DFT (LDA) predicts that LaInAl (P31m, #157) has an electronic density of states near the Fermi level (within about 0.4 eV) of 0.614 states/eV per atom.
r2SCAN+D3(BJ) gives a neutral As vacancy in HfRhAs (Pnma) (24-atom cell) an electronic density of states near the Fermi level (within about 0.4 eV) of 0.365 states/eV per atom.
DFT (r2SCAN) gives Pt-site Rh (Rh_Pt) (next to 10 Pt and 2 Ru) in RuPt8 (I4/mmm, #139) (site fraction 1/24) an electronic density of states near the Fermi level (within about 0.4 eV) of 1.471 states/eV per atom.
DFT (r2SCAN) gives neutral Fe on the Pt site (Fe_Pt) in Mn2Fe3PtNi2 (Pm, #6) (32-site supercell) an electronic density of states near the Fermi level (within about 0.4 eV) of 0.652 states/eV per atom, an electron spin polarization in an energy window around EF of -52.53 %, a total magnetization of the cell of 74.84 μ_B and a maximum spin magnetic moment on a single atom of 3.738 μ_B.